First-principles data

At the r²SCAN level, Nb4SO7 in R3 shows a spectral reflectance at 589 nm of 17.81 %, a RI at 589 nm of 1.643, an optical extinction coefficient at a wavelength of 589 nm of 1.005, a RI at 193 nm of 2.451 and an optical extinction coefficient at a wavelength of 193 nm of 1.438.
At the PBEsol level, monoclinic RbSc5Te8 in No. 12 (+1% axial strain in the [100] direction) shows an atomic volume of 30.5 Å3/atom.
At the PET-OMat-S (machine-learned potential) level, CdO in Fm-3m (+2% biaxial strain in the (001) plane) shows a strain-induced change in total energy of 4.999 meV/atom and a mean in-plane normal stress in the tension-positive convention of 2.831 GPa.
According to MACE-MPA-0 (machine-learned potential), Sc3O in P6322 has a lowest zone-center optical phonon frequency (negative if imaginary) of 142.6 cm-1.
According to r²SCAN, orthorhombic TaGa2O4 in No. 74 (lattice parameters set to VGa2O4 values) has a density of electronic states g(E) within roughly 0.4 eV on either side of the Fermi level of 0.435 states/eV per atom.
At the BLYP level, MgFeSn in P4/nmm (spins up-down-up-down) shows a calculated bandgap of 0.00 eV.
According to BLYP, tetragonal PtNi4Al5 in No. 83 (remark: doubtful: it includes the strain energy of another functional's geometry) has a heat of formation of -0.70 eV/atom.
According to r2SCAN+D3(BJ), monoclinic Cl in No. 12 has a calculated lowest direct bandgap of 2.361 eV.
At the HLE17 level, C15 TaCo2 shows a magnetic moment of 1.13 Bohr magnetons per atom.
At the HSE06 level, trigonal SnPbMg2Se2Te2 in No. 156 ((0001) in-plane biaxial strain of -3%, no out-of-plane cell relaxation) shows a mean nearest-neighbour (NN) spacing of 2.723 Å, a shortest Mg–neighbor distance in the first coordination shell of 2.531 Å and a longest Mg–neighbour distance in the first coordination sphere of 2.873 Å.
According to N12, rhombohedral Sr2BiSbO6 in No. 148 (12 GPa) has a hole conductivity effective mass (directional harmonic mean) of 1.128 m₀.
According to PET-OMat-S (machine-learned potential), tetragonal Hf3Ga2 in No. 127 has a lowest zone-center optical phonon frequency (negative if imaginary) of 79.60 cm-1.
At the PBEsol+D3(BJ) level, LiMgSeH in R-3m shows an average electron effective mass of 0.41 m₀.
At the PBEsol level, tetragonal PtPd2Au in No. 123 shows an atomic volume of 15.2 Å3/atom.
According to PET-OMAD-S (machine-learned potential), tetragonal La3Au2 in No. 127 has a heat of formation of -0.68 eV/atom.
At the r²SCAN level, Pt6Co5Si in Cmmm shows a calculated bandgap of 0.00 eV.
At the r2SCAN+D3(BJ) level, trigonal HfTi4S10 in No. 164 (-1.5% (0001) biaxial strain) shows a unit-cell parameter a of 3.402 Å, a lattice parameter c of 28.75 Å, a crystallographic density Dx of 3.979 g/cm^3, a mean nearest-neighbour (NN) spacing of 2.430 Å, a shortest Hf–neighbor distance in the first coordination shell of 2.488 Å and a longest Hf–neighbour distance in the first coordination sphere of 2.488 Å.
According to r²SCAN, orthorhombic NbW5Mo in No. 42 ((001) in-plane biaxial strain of +2.25%, no out-of-plane cell relaxation) has a density of electronic states g(E) within roughly 0.2 eV on either side of the Fermi level of 0.403 states/eV per atom and a mean in-plane normal stress in the tension-positive convention of 13.34 GPa.
At the PET-MAD-S 1.6 (machine-learned potential) level, trigonal TaMoCN in No. 156 (P3m1 configuration, 6% heteroatomic pairs) shows an energy per atom referenced to the P3m1-ordered phase with 12% unlike pairs of 7.428 meV/atom.
At the HSE06 level, LuFeSi in Pnma shows an atomic volume of 15.7 Å3/atom.
At the rVV10 level, monoclinic C7H8S in No. 4 (4 GPa) shows a calculated lowest direct bandgap of 3.201 eV.
According to rVV10, tetragonal RuMoS4Cl in No. 129 (remark: without LO-TO splitting) has a highest phonon wavenumber at q = 0 (without LO–TO splitting) of 487 cm-1.
At the PBEsol level, monoclinic AgCuSnTe3 in No. 11 shows an atomic volume of 25.3 Å3/atom.
According to HSE06, monoclinic Cu2Al2SiGeSe8 in No. 5 has a calculated bandgap of 2.28 eV.
According to PBEsol, KYbBr3 in Pm-3m (+1.5% biaxial strain in the (111) plane) has an atomic volume of 34.6 Å3/atom.
According to r²SCAN, U2CoC2 in I4/mmm has a heat of formation of -0.23 eV/atom.
According to MS1, rhombohedral MgLa2CrO6 in No. 148 has a calculated bandgap of 0.00 eV.
According to optPBE-vdW, rhombohedral Hf2NbMn3 in No. 166 has a magnetic moment of 0.41 Bohr magnetons per atom.
According to rMGGAC, tetragonal CO2 in No. 136 has a calculated bandgap of 7.75 eV.
According to M05-2X, triclinic C14H30Cl2N4O8 in No. 1 (1 GPa) has a calculated lowest direct bandgap of 8.929 eV.
At the HSE06 level, cubic Mg6NAsBi2 in No. 225 shows a calculated lowest direct bandgap of 0.772 eV.
At the HSEsol level, tetragonal NaLaTi2O6 in No. 123 shows a calculated bandgap of 3.35 eV.